Simulation summary

Formula  Symmetry  Theory  net spin moment [μB per atom]
BaCu2  P6/mmm  GGA-PBE  0.0
orthorhombic NaBi3O4I2  Amm2, no. 38  r²SCAN  0.0
tetragonal HfO(C4O4)  P4/m, no. 83  r²SCAN+rVV10  0.0
AgMgF5  P21/m  r²SCAN  0.0